Calculated properties

wurtzite aluminum nitride, B_Al-Nᵢ complex, charge +2, spin 1/2, about Cs symmetry, nucleus: N with 1 N at 1.40 Å and 3 Al at 1.90 to 2.09 Å, 1.4 Å from the atom with the most spin
functional: r²SCAN on HSE06 geometries
remark: in a test radical the isotropic part was over 25% off the all-electron value
¹⁴N Fermi contact hyperfine constant: 6.38 MHz
¹⁴N anisotropic hyperfine constant b (A∥ = a + 2b): 7.95 MHz

wurtzite gallium(III) nitride, Cd_Ga-Gaᵢ complex, charge +1, spin 1/2, about Cs symmetry, nucleus: N with 3 Ga at 1.90 to 1.92 Å and 1 Cd at 2.21 Å, 2.73 Å from the atom with the most spin, mean of 2 alike
functional: DD-PBE0 on HSE06 geometries
remark: this charge is never the stable one
¹⁴N Fermi contact hyperfine constant: 39.6 MHz
¹⁴N anisotropic hyperfine constant b (A∥ = a + 2b): 5.06 MHz
¹⁴N quadrupole coupling constant e²qQ/h: -0.77 MHz
N↑ − N↓ in the atom's Voronoi cell: 0.104 electrons

hexagonal boron nitride, C_B-Si_B complex, at the measured lattice, charge +1, spin 1/2, about C1 symmetry, nucleus: N with 2 B at 1.41 to 1.44 Å and 1 Si at 1.68 Å, 1.68 Å from the atom with the most spin
functional: HSE06
¹⁴N Fermi contact hyperfine constant: 16.6 MHz
¹⁴N anisotropic hyperfine constant b (A∥ = a + 2b): 3.64 MHz
¹⁴N quadrupole coupling constant e²qQ/h: -1.36 MHz
η: 0.11
N↑ − N↓ in the atom's Voronoi cell: 0.066 electrons
integrated s spin density inside the atomic PAW sphere: 0.006 electrons

β-silicon nitride (P6₃/m, #176), Tc_Si, charge -2, spin 1/2, about C1 symmetry, nucleus: N with 2 Si at 1.64 to 1.65 Å and 1 Tc at 1.96 Å, 1.96 Å from the atom with the most spin
functional: r²SCAN on HSE06 geometries
remark: in a test radical the isotropic part was over 25% off the all-electron value
¹⁴N Fermi contact hyperfine constant: 6.53 MHz
¹⁴N anisotropic hyperfine constant b (A∥ = a + 2b): 2.95 MHz